When Rb$_{2}$SnS$_{3}$ (C2/m) is calculated with r2SCAN+rVV10, the electron density-of-states effective mass is 0.48 m_e, the effective density of states in the conduction band at room temperature is 8.3e+18 cm⁻³, the gap to the next-higher conduction band is 0.16 eV, the hole effective mass is 2.1 m_e, the m$_{dh}$* is 7.2 m_e and the effective valence band density of states (300 K) is 4.9e+20 cm⁻³. We ran r2SCAN+rVV10 on Rb$_{3}$LiPa$_{2}$S$_{6}$ (C2/m) and found that its electron density-of-states effective mass is 4.6 m_e, its effective density of states in the conduction band at room temperature is 2.5e+20 cm⁻³, its CB1–CB2 separation within the CBM spin channel is 0.03 eV, its m$_{dh}$* is 29 m_e, its effective valence band density of states (300 K) is 3.9e+21 cm⁻³ and its energy separation to the next valence band of the same spin is 2.37 eV. We ran r2SCAN+rVV10 on letovicite (N$_{3}$H$_{13}$S$_{2}$O$_{8}$) and found that its electron density-of-states effective mass is 0.52 m_e, its effective density of states in the conduction band at room temperature is 9.3e+18 cm⁻³, its gap to the next-higher conduction band is 1.44 eV, its hole effective mass is 28 m_e, its m$_{dh}$* is 20 m_e and its effective valence band density of states (300 K) is 2.3e+21 cm⁻³. When Rb$_{2}$HgV$_{2}$O$_{7}$ (R$\bar{3}$m) is calculated with DFT-r2SCAN, the electron density-of-states effective mass is 3.1 m_e, the effective density of states in the conduction band at room temperature is 1.4e+20 cm⁻³, the gap to the next-higher conduction band is 0.30 eV, the hole effective mass is 4.0 m_e, the m$_{dh}$* is 9.6 m_e and the effective valence band density of states (300 K) is 7.5e+20 cm⁻³. When C$_{10}$H$_{6}$Br$_{4}$Cl$_{2}$CoN$_{2}$ (P$\bar{4}$b2) is calculated with r2SCAN+rVV10, the electron density-of-states effective mass is 18 m_e, the effective density of states in the conduction band at room temperature is 2e+21 cm⁻³, the CB1–CB2 separation within the CBM spin channel is 0.00 eV, the hole effective mass is 30 m_e, the m$_{dh}$* is 14 m_e and the effective valence band density of states (300 K) is 1.3e+21 cm⁻³. When CsRb$_{2}$CrF$_{6}$ (P$\bar{1}$) is calculated with r2SCAN+U, the electron density-of-states effective mass is 5.1 m_e, the effective density of states in the conduction band at room temperature is 2.9e+20 cm⁻³, the CB1–CB2 separation within the CBM spin channel is 0.00 eV, the spin splitting between the conduction band edges is 0.62 eV, the m$_{dh}$* is 26 m_e and the effective valence band density of states (300 K) is 3.3e+21 cm⁻³. We ran r2SCAN+U on hexagonal holmium manganite (P6$_{3}$cm) and found that its electron density-of-states effective mass is 1.0 m_e, its effective density of states in the conduction band at room temperature is 2.6e+19 cm⁻³, its CB1–CB2 separation within the CBM spin channel is 0.00 eV, its spin splitting between the conduction band edges is 0.61 eV, its hole effective mass is 6.2 m_e and its m$_{dh}$* is 5.6 m_e. We ran r2SCAN+U on CaAc2VO6 (P21/c) and found that its electron density-of-states effective mass is 4.2 m_e, its effective density of states in the conduction band at room temperature is 2.1e+20 cm⁻³, its CB1–CB2 separation within the CBM spin channel is 0.01 eV, its hole effective mass is 10 m_e, its m$_{dh}$* is 9.4 m_e and its effective valence band density of states (300 K) is 7.2e+20 cm⁻³.